Calculated properties

We ran HISS + transition-state theory with r2SCAN prefactors on H interstitial in amorphous In-Ga-Zn-O (In:Ga:Zn = 2:3:1) (N = 174 atoms, sample 8) (remark: a learned potential made the glass; the activation energy is too high, to judge by measurements) and found that its log₁₀ D_q (cm² s⁻¹), q = +1, at 100 °C is -20.9, its log₁₀ D_q (cm² s⁻¹), q = +1, at 200 °C is -16.7, its log₁₀ D_q (cm² s⁻¹), q = +1, at 300 °C is -14.0 and its log₁₀ D_q (cm² s⁻¹), q = +1, at 400 °C is -12.1.
We ran rev-vdW-DF2 on P substituting for one Mo atom at a depth of 4.6 Å in Si-terminated hexagonal MoSi2(10-11) and found that its Δz of P from the topmost clean-surface atoms (positive outward) is -4.08 Å, its displacement Δr of P from its nominal lattice site is 0.79 Å, its shortest P–Si distance is 2.34 Å, its shortest P–Mo distance is 2.61 Å, its Bader net atomic charge Q(P) is -0.90 e and its largest shift in a host atom's position is 0.34 Å.
We ran r2SCAN meta-GGA on a (10-10)-oriented surface of gallium nitride (space group No. 186) (wurtzite phase, slab thickness 19.3 Å, optimized in a 1×1 cell, interplanar distance 1.84 Å at the cut, each surface terminated by Ga and N, Ga site at a depth of 0.80 Å from the outermost atom) and found that its outward relaxation relative to the bulk-terminated position is 0.09 Å, its displacement parallel to the surface from the ideal bulk site is 0.01 Å, its Bader charge is 1.64 e and its shortest gallium-nitrogen distance is 1.887 Å.
When the reaction Si-N + H2S → Si-SH + H-N of one molecule with one Si-N bond in a-SiN:H ([H] = 20 at.%, cell composition Si44N62H26) (for one 1.75 Å Si–N linkage taken as typical, its attacked Si starting with 4 bonds to N and its outgoing N with 3 to Si at 112° and 124° to the linkage, once the molecule has reacted) is calculated with r2SCAN+rVV10 (remark: the glass is a bond-switching model; other bonds change too; the attacked bond doesn't fully break), the distance between the attacked Si and the leaving N is 1.91 Å, the distance from the molecule-derived S to the attacked Si site is 2.45 Å, the separation of the migrating hydrogen from the molecule-derived sulfur is 2.58 Å and the distance between the leaving N and the transferred H is 1.03 Å.
We ran r2SCAN+rVV10 on the etch step (*Si)GeF3 + HF(g) → *SiH + GeF4(g) (HF breaking the last Ge-Si back bond) on Si(111) surface with each topmost Si atom bonded to one H atom (periodic slab with a lateral area of 1.15 nm²) and found that its Δμ_⊥ per cell (initial surface → TS, outward positive) is -0.04 e Å, its TS Hirshfeld charge (reacting Si atom) is 0.03 e, its TS Hirshfeld charge (reacting Ge atom) is 0.59 e, its TS Hirshfeld charge (reacting F atom) is -0.18 e, its TS Hirshfeld charge (reacting H atom) is 0.02 e and its Δμ_⊥ per cell (outward positive, post-step minus pre-step surface, any gas product gone) is 0.58 e Å.
We ran ωB97M-V without VV10//ωB97X-D3(BJ) on gaseous SiEt(OMe) (name: ethyl(methoxo)silicon) and found that its dipole moment is 0.67 D.
We ran harmonic transition-state theory on r2SCAN+rVV10//rev-vdW-DF2 on the decomposition of chemisorbed or physisorbed CH3NC(CH3)NCH2 to surface-bound CH3NC(CH3)NCH and H on Co/Si-terminated CoSi(100) (remark: the same calculation in rev-vdW-DF2 missed its lab check on barriers; the slab's lower magnetic state isn't used) and found that its log10(k_1/s⁻¹), forward step, T = 200 °C is 5.5, its log10(k_1/s⁻¹), forward step, T = 300 °C is 6.9, its log10(k_1/s⁻¹), forward step, T = 400 °C is 7.9, its common logarithm of the rate constant of the back reaction in s⁻¹ per site, at 300 °C and unit coverages is 9.6 and its log₁₀ of the surface reaction probability per collision from the gas phase at 300 °C is 0.0.
When an ordered monolayer of the phosphonic acid C8H19O3P (R-PO(OH)2 → RPO3H* + ½ H2, R = octyl) on bare Cu(111) surface (coverage 4.55 molecules nm⁻², 1 per surface cell) is calculated with rev-vdW-DF2, the number of gauche defects in the tails is 0 per cell, the average number of bonds to the surface is 3 per molecule and the mean O_ads–Cu_surf bond length is 2.19 Å.
When a Li interstitial defect in cobalt disilicide (space group No. 225) is calculated with optB86b-vdW on r2SCAN geometries (remark: not checked against measurements), the Li defect formation energy (reference: elemental bulk Li) is -0.18 eV.
We ran HSE06 hybrid DFT on an Os-for-Al substitution in wurtzite aluminum nitride (space group No. 186) (lowest formation energy configuration for each q) (remark: not checked against measurements) and found that its Fermi level above E_V at which the stable charge state changes between +1 and 0, for a hydrostatic volume change of -1.5% is 3.211 eV, its Fermi level above E_V at which the stable charge state changes between +1 and 0, for a hydrostatic volume change of +1.5% is 3.179 eV, its ε(+1/0) − E_VBM at -2% biaxial (001) strain is 3.458 eV, its ε(+1/0) − E_VBM at +2% biaxial (001) strain is 2.921 eV, its thermodynamic transition level (+1/0) relative to the valence band maximum, uniaxial stress along [100] giving -1% strain, energetically preferred orientation is 3.208 eV and its thermodynamic transition level (+1/0) relative to the valence band maximum, uniaxial stress along [100] giving +1% strain, energetically preferred orientation is 3.120 eV.
We ran r2SCAN-D4/SMD//B3LYP-D4 on the reaction of the F⁻ anion with Si(OH)3–OSiH3 (model compound for SiO2) that cleaves the Si–O linkage in water (associative pathway, 3 additional explicit waters, etchant concentration 1 mol/L) (remark: this method missed its lab check) and found that its Gibbs free energy of association of the separated reactants into the reactant complex at 25 °C is -1.6 kJ/mol, its first transition-state free energy referenced to the reactants at infinite separation (silicon–fluorine bond formation, 25 °C) is 28.1 kJ/mol, its ΔG(INT) vs. separated reactants (adduct, 25 °C) is 21.6 kJ/mol, its ΔG‡(TS2) with respect to the separated reactants for Si–O bond scission at 25 °C is 47.3 kJ/mol and its Gibbs energy ΔG of the post-reactive complex relative to the reactants at infinite separation (25 °C) is 8.4 kJ/mol.
We ran r2SCAN+rVV10 on Mg/Nb co-doped rocksalt GaN with 25% Mg and 12.5% Nb on the cation sites (unstressed, disorder represented by a single Ga30Mg12Nb6N48 quasirandom cell) and found that its mean q_B(Ga) is 1.72 e, its mean q_B(Nb) is 2.47 e, its mean q_B(Mg) is 1.72 e and its mean q_B(N) is -1.81 e.
We ran r2SCAN+rVV10 on rutile TiO2 with 1 Ti replaced by Al and 1 interstitial hydrogen in a supercell of 8 formula units (lowest-energy configuration found, (110) film epitaxially strained to SnO2, space group P1, axes of the ideal rutile cell with a ≤ b) (remark: not checked against measurements; undoped rutile TiO2 comes out much too soft; includes local shifts around the defects) and found that its site-averaged Ti polar displacement δ_a is 0.058 Å, its average Ti polar off-centering along b is 0.047 Å and its mean Ti polar displacement ⟨u_c⟩ is 0.083 Å.
We ran HSE06 ΔSCF on r2SCAN geometries on Ge on Si's site next to a vacancy of N in beta-Si3N4 (space group P63/m) (charge -1, on the N site with 3 Si at 1.73 to 1.74 Å, atom: N with 2 Si at 1.69 to 1.70 Å and 1 Ge at 1.89 Å, 1.9 Å from the defect) (remark: such values missed their lab check) and found that its N 1s core-level shift relative to the same site in the perfect crystal is -1.07 eV and its N 1s XPS chemical shift vs. the mean of all nitrogen sites in the defect-free crystal is -1.38 eV.
We ran LAK on r2SCAN geometries on an O atom (bonded to 2 In and 2 Ga; 3.16 Å from the defect) at an O vacancy (charge +2; the missing O was bonded to 2 In and 2 Ga; nearest metals Ga at 2.2 Å, In at 2.3 Å, In at 2.5 Å, Ga at 2.8 Å and Zn at 3.3 Å) in amorphous In-Ga-Zn-O (In:Ga:Zn = 4:1:1) (remark: such values missed their lab check; a learned potential made the glass; includes a lasting rearrangement of the glass) and found that its C_Q(¹⁷O) is -1.80 MHz.
When an O atom (of a hydroxyl; neighbours In at 2.12 Å (which has 6 O), In at 2.27 Å (5 O), In at 2.31 Å (6 O); H at 1.002 Å; 1.0 Å from the defect) at interstitial H (charge +1; as a hydroxyl; nearest metals In at 2.7 Å, In at 2.7 Å, In at 2.8 Å, In at 2.8 Å and In at 2.9 Å) in amorphous In-Ga-Zn-O (In:Ga:Zn = 10:1:1) (1 eV smearing, energy calibration from the experimental ZnO peak position) is calculated with LAK with a full core hole on r2SCAN geometries (remark: such values missed their lab check; a learned potential made the glass), the O K-edge onset energy (σ = 0.25 Mb) is 533.06 eV, the spectral centroid E_c of the oxygen K-edge absorption in the range 528 to 548 eV is 539.63 eV, the location of the 1st of 2 maxima in the O K-edge absorption cross-section is 534.3 eV and the energy of the 2nd of 2 peaks in the O K-edge XANES is 539.0 eV.